When Ti3B4 (space group Immm) is calculated with GGA-PBEsol, the bulk modulus K is 237 GPa.

When GdCd7Zn8AsTe7Se8 (space group Cm) is calculated with r2SCAN+rVV10 (remark: the magnetic order is undecided), the E(lowest non-FM order) − E(FM) is -1 meV per magnetic atom.

We ran r2SCAN+rVV10 on tetragonal HgGa2Se2S2 (space group P-4m2) and found that its net magnetic moment μ is 0.0 Bohr magnetons per atom.

We ran HSE on CeSc2In9(BO3)12 (space group P-3) and found that its calculated bandgap is 2.8 eV.

When the (0001) surface plane of trigonal Ni5Ta4O15 (space group P-3) (slab: large) is calculated with the study of adsorption in HSE06 (starting from r2SCAN's structures), the ΔE_ads(OH) at the HSE06 level is 1.33 eV.

We ran r2SCAN+rVV10 on the (10-1) surface plane of triclinic Li16Zn8Al16Se37S2 (space group P1) and found that its specific surface energy is 0.7 J/m2.

When tetragonal LaSb2 (space group P4/nmm) (spin polarization neglected) is calculated with r²SCAN, the volume is 31 Å³/atom.

When Sc2TeSe2 (space group Imm2) is calculated with r2SCAN+rVV10, the D_calc is 4.85 g/cc and the E_coh is 5.00 eV/atom.

We ran r2SCAN, against HSE06's band edges on N incorporated on the O sublattice in orthorhombic Li4Ba6Sr6Ag2Sc6Hf3O24Te6 (space group F222) and found that its depth of the impurity acceptor level above the top of the valence band is 0.07 eV and its depth of the deepest CTL from the closest band edge is 0.07 eV.

We ran r²SCAN on Ni3Ga2Al (space group P212121) and found that its formation energy per atom is -0.5 eV/atom.

When the (1-11) surface plane of triclinic Ni8Cr2O11 (space group P-1) is calculated with r2SCAN+U, the specific surface energy is 1.8 J/m2.

We ran r²SCAN on rhombohedral Sr3(BO3)2 (space group R-3c) and found that its hydrogenic donor binding energy is 120.68 meV, its effective donor Bohr radius aD is 6.8 angstrom and its static dielectric constant for point-charge screening is 9.4.

When AgI (space group Fm-3m) is calculated with r2SCAN+rVV10, the net magnetic moment μ is 0.0 Bohr magnetons per atom.

We ran r²SCAN on orthorhombic Ti3Re2AuHg (space group Cmmm) and found that its volume is 16 Å³/atom.

When chalcopyrite MgGeP2 is calculated with DD-RSH-CAM with spin-orbit coupling, the calculated bandgap is 2.2 eV. Experimentally, MgGeP2 (sphalerite, F-43m) has a band gap of 2.0 eV.

We ran r²SCAN on hexagonal Hf5PbSnB8 (space group P-6m2) and found that its net magnetic moment μ is 0.0 Bohr magnetons per atom.